First-principles data

ordered GeTe0.5S0.5 in P2_1/m by r2SCAN+SOC (remark: The undoped crystal's own electrons and holes change the coefficient by 10 μV/K or more up to 10¹⁸ per cm³ at 600 K and up to 10¹⁹ at 900 K, and the second set's often at heavier doping and lower temperature too. Those values hang on the gap, and on giving electrons and holes the same relaxation time. r2SCAN usually makes a gap too narrow. HSE06 gives these bands a gap of 0.83 eV) -> undoped conductivity over relaxation time (best conducting, 300 K) 5.7e-05 ×10¹⁸ per Ω m s, undoped conductivity over relaxation time (best conducting, 600 K) 0.056 ×10¹⁸ per Ω m s, undoped conductivity over relaxation time (best conducting, 900 K) 0.88 ×10¹⁸ per Ω m s, undoped conductivity over relaxation time (second, 300 K) 2.3e-05 ×10¹⁸ per Ω m s, undoped conductivity over relaxation time (second, 600 K) 0.018 ×10¹⁸ per Ω m s, undoped conductivity over relaxation time (second, 900 K) 0.25 ×10¹⁸ per Ω m s
ZnGaAsS in R3m, at T = 300 K by DFT-r2SCAN -> lattice thermal conductivity 20 W/(m K), isotopically pure lattice thermal conductivity 21 W/(m K), lattice thermal conductivity in 100 nm grains 8.1 W/(m K), lattice thermal diffusivity 11 mm²/s, isochoric heat capacity 1.79 MJ/(m³ K), heat capacity weighted anharmonic linewidth percent of frequency 1.4